Simulation summary

When gaseous Sc(tBu)3 is calculated with PBE0-D3(BJ), the d(Sc-C), centre to ligand is 2.167 Å, the intrinsic atomic orbital charge on the central Sc is 1.16 e and the Bader charge of the central Sc atom is 1.76 e.
We ran ωB97X-D3(BJ) on gaseous Sc(vinyl)Cl2 (name: dichloro(vinyl)scandium) and found that its Sc(center)–C(ligand) distance is 2.097 Å, its Sc(center)–Cl(ligand) distance is 2.295 Å, its θ(C–Sc–Cl) is 118 degrees and its angle between two Sc–Cl bonds is 123 degrees.
We ran PBE0-D3(BJ) on gaseous Sc(tBu)Cl2 and found that its d(Sc-C), centre to ligand is 2.123 Å, its d(Sc-Cl), centre to ligand is 2.311 Å, its intrinsic atomic orbital charge on the central Sc is 1.28 e and its Bader charge of the central Sc atom is 1.91 e.
We ran ωB97X-D3(BJ) on gaseous ScEtCl2⁺ (doublet, cation of: dichloro(ethyl)scandium) and found that its Sc(center)–C(ligand) distance is 2.441 Å, its Sc(center)–Cl(ligand) distance is 2.216 Å, its smallest ∠(C–Sc–Cl) is 117 degrees, its max. bond angle C-Sc-Cl is 118 degrees and its angle between two Sc–Cl bonds is 125 degrees.
We ran ωB97X-D3(BJ) on the gas-phase ligand exchange ScCp3 + AlH3 → ScHCp2 + AlH2Cp and found that its Sc–C bond distance (reacting bond, first reactant) is 2.51 Å, its MBO(Sc–C) for the reacting bond in the first reactant is 1.66, its q(Sc) (Hirshfeld, reactant 1) is 0.43 e, its d(Al–H) of the reacting bond in the second reactant is 1.59 Å, its MBO of the reacting Al–H bond in reactant 2 is 0.95 and its charge on the aluminum centre in the second reactant by Hirshfeld partitioning is 0.49 e.
We ran ωB97X-D3(BJ) on the gas-phase ligand exchange ScCp3 + Al(CH3)3 → Sc(CH3)Cp2 + Al(CH3)2Cp and found that its new Sc–C bond length in the first product is 2.22 Å, its MBO(Sc–C) for the new bond in the first product is 1.03, its first product's Hirshfeld charge on scandium is 0.47 e, its length of the newly formed Al–C bond in the second product is 2.26 Å, its Mayer bond order of the second product's new aluminum–carbon bond is 1.88 and its Hirshfeld charge of the aluminum atom in the second product is 0.50 e.
When the product complex of the gas-phase ligand exchange ScCp3 + AlH3 → ScHCp2 + AlH2Cp (singlet) is calculated with ωB97X-D3(BJ), the Sc–C separation for the bond that undergoes scission in the reaction is 4.14 Å, the Mayer bond order (MBO) of the Sc–C bond cleaved during the reaction is 0.00, the Al–H separation for the bond that undergoes scission in the reaction is 1.71 Å, the Mayer bond order (MBO) of the Al–H bond cleaved during the reaction is 0.54, the d(Sc–H) for the bond formed by the reaction is 1.97 Å and the MBO of the Sc–H bond that forms in the reaction is 0.41.